First-principles data

LuGaO3 (P63cm) / r²SCAN / calculated density: 8.23 g/cc / formation energy ΔE_cp relative to the most competing phases: 12 meV/atom / crystal binding energy relative to isolated atoms: 6.13 eV per atom; vs experimental value: LuGaO3 (phase not stated): density = 8.8 g/cm³
CuAl (Pm-3m), no spin / r²SCAN / calculated density: 5.82 g/cc / crystal binding energy relative to isolated atoms: 3.91 eV per atom / DOS at the Fermi level: 0.263 per eV per atom; vs experimental value: CuAl (body-centered orthorhombic): density = 5.13 g/cm³
GaSiO3 (I41/a) / r²SCAN+rVV10 / calculated density: 3.21 g/cc / formation energy ΔE_cp relative to the most competing phases: 145 meV/atom / crystal binding energy relative to isolated atoms: 5.69 eV per atom
BaCdTl3 (I4mm) / r²SCAN / calculated density: 8.98 g/cc / formation energy ΔE_cp relative to the most competing phases: 2 meV/atom / crystal binding energy relative to isolated atoms: 2.20 eV per atom / DOS at the Fermi level: 0.41 per eV per atom
LaPd6Sn4 (P-6m2) / GGA-PBEsol / calculated density: 9.92 g/cc / formation energy ΔE_cp relative to the most competing phases: 26 meV/atom / DOS at the Fermi level: 0.58 per eV per atom
Ca4Al2Si2O11 (C2) / r²SCAN+rVV10 / calculated density: 3.66 g/cc / formation energy ΔE_cp relative to the most competing phases: 23 meV/atom / crystal binding energy relative to isolated atoms: 6.36 eV per atom
Na3NbO4 (trisodium niobate) (C2/m) / r²SCAN+rVV10 / calculated density: 3.93 g/cc / formation energy ΔE_cp relative to the most competing phases: -113 meV/atom / crystal binding energy relative to isolated atoms: 5.17 eV per atom; vs experimental value: density = 3.84 g/cm³ (form A, monoclinic, X-ray density, Z = 8, X-ray powder diffraction)
ordered Mg0.5Cd0.5Se (P-4m2) / r²SCAN+rVV10 / calculated density: 4.50 g/cc / formation energy ΔE_cp relative to the most competing phases: 14 meV/atom / crystal binding energy relative to isolated atoms: 3.22 eV per atom
HfZr2 (P6/mmm) / r²SCAN / calculated density: 8.82 g/cc / formation energy ΔE_cp relative to the most competing phases: -18 meV/atom / crystal binding energy relative to isolated atoms: 5.94 eV per atom / DOS at the Fermi level: 0.67 per eV per atom
Ag7Ga5 (C2/m) / GGA-PBEsol / calculated density: 9.25 g/cc / formation energy ΔE_cp relative to the most competing phases: 24 meV/atom / DOS at the Fermi level: 0.28 per eV per atom
Mg2Zn11 (Pm-3) / r²SCAN+rVV10 / calculated density: 6.55 g/cc / formation energy ΔE_cp relative to the most competing phases: -6 meV/atom / crystal binding energy relative to isolated atoms: 1.78 eV per atom / DOS at the Fermi level: 0.20 per eV per atom
orthorhombic nickel monogermanide (Pnma) / r²SCAN / calculated density: 8.21 g/cc / formation energy ΔE_cp relative to the most competing phases: -38 meV/atom / crystal binding energy relative to isolated atoms: 4.53 eV per atom / DOS at the Fermi level: 0.28 per eV per atom
ScMoO4 (P-1) / r²SCAN / calculated density: 4.95 g/cc / formation energy ΔE_cp relative to the most competing phases: 51 meV/atom / crystal binding energy relative to isolated atoms: 6.31 eV per atom
Sr2MgGa3 (Cm) / HSE / calculated density: 4.42 g/cc / formation energy ΔE_cp relative to the most competing phases: 30 meV/atom
Bi2MgSnO6 (P21/c) / r²SCAN / calculated density: 8.55 g/cc / formation energy ΔE_cp relative to the most competing phases: 41 meV/atom / crystal binding energy relative to isolated atoms: 4.43 eV per atom
Fe7Re(PO4)8 (Pm) / r²SCAN+U / calculated density: 4.01 g/cc / formation energy ΔE_cp relative to the most competing phases: 46 meV/atom / DOS at the Fermi level: 0.19 per eV per atom
layered perovskite Rb2NiF4 / r²SCAN / calculated density: 4.43 g/cc / formation energy ΔE_cp relative to the most competing phases: -13 meV/atom / crystal binding energy relative to isolated atoms: 4.08 eV per atom
CoB (cobalt monoboride) (Pnma) / r²SCAN / calculated density: 7.67 g/cc / formation energy ΔE_cp relative to the most competing phases: -128 meV/atom / crystal binding energy relative to isolated atoms: 5.75 eV per atom; vs experimental value: density = 7.25 g/cm³ (291 K)
ordered Cd0.8Zn0.2S (I-4) / r²SCAN / calculated density: 4.67 g/cc / formation energy ΔE_cp relative to the most competing phases: 7 meV/atom / crystal binding energy relative to isolated atoms: 2.88 eV per atom
AgGe2Te3 (Immm) / r²SCAN+rVV10 / calculated density: 6.97 g/cc / formation energy ΔE_cp relative to the most competing phases: 24 meV/atom / crystal binding energy relative to isolated atoms: 3.16 eV per atom / DOS at the Fermi level: 0.41 per eV per atom
spinel CuCo2Se4 / r²SCAN / calculated density: 6.70 g/cc / formation energy ΔE_cp relative to the most competing phases: -26 meV/atom / crystal binding energy relative to isolated atoms: 3.71 eV per atom / DOS at the Fermi level: 0.48 per eV per atom
PdGa7Rh8F48 (R-3) / r²SCAN / calculated density: 5.18 g/cc / formation energy ΔE_cp relative to the most competing phases: 25 meV/atom / crystal binding energy relative to isolated atoms: 3.96 eV per atom
LiScBr4 (P2/m) / r²SCAN+rVV10 / calculated density: 3.87 g/cc / formation energy ΔE_cp relative to the most competing phases: 12 meV/atom / crystal binding energy relative to isolated atoms: 3.82 eV per atom
Ti2NbSn (Fm-3m) / r²SCAN / calculated density: 7.16 g/cc / formation energy ΔE_cp relative to the most competing phases: 65 meV/atom / crystal binding energy relative to isolated atoms: 5.06 eV per atom / DOS at the Fermi level: 0.84 per eV per atom
As2Te2S (R-3m) / optB86b-vdW / calculated density: 5.69 g/cc / formation energy ΔE_cp relative to the most competing phases: -7 meV/atom
Nb3Te2 (I4/mmm) / r²SCAN+D4 / calculated density: 7.78 g/cc / formation energy ΔE_cp relative to the most competing phases: 2 meV/atom / DOS at the Fermi level: 0.51 per eV per atom
HfZnAl (Cmmm) / r²SCAN / calculated density: 8.81 g/cc / formation energy ΔE_cp relative to the most competing phases: 101 meV/atom / crystal binding energy relative to isolated atoms: 4.14 eV per atom / DOS at the Fermi level: 0.38 per eV per atom
Ba4In2Te2S5 (P4/mbm) / r²SCAN+rVV10 / calculated density: 5.13 g/cc / formation energy ΔE_cp relative to the most competing phases: -26 meV/atom / crystal binding energy relative to isolated atoms: 4.46 eV per atom
Ba8GeW16O51(TeO3)7 (Cm) / r²SCAN / calculated density: 6.64 g/cc / formation energy ΔE_cp relative to the most competing phases: 12 meV/atom / crystal binding energy relative to isolated atoms: 5.84 eV per atom
Ti2GaC MAX phase (P63/mmc) / r²SCAN / calculated density: 5.41 g/cc / formation energy ΔE_cp relative to the most competing phases: -18 meV/atom / crystal binding energy relative to isolated atoms: 5.81 eV per atom / DOS at the Fermi level: 0.31 per eV per atom
Ba2In2O5 (barium indium oxide) (Ima2) / r²SCAN / calculated density: 6.33 g/cc / formation energy ΔE_cp relative to the most competing phases: 2 meV/atom / crystal binding energy relative to isolated atoms: 4.87 eV per atom
Ba2Au7Ga12 (P-3) / r²SCAN / calculated density: 9.80 g/cc / formation energy ΔE_cp relative to the most competing phases: 37 meV/atom / crystal binding energy relative to isolated atoms: 3.32 eV per atom / DOS at the Fermi level: 0.37 per eV per atom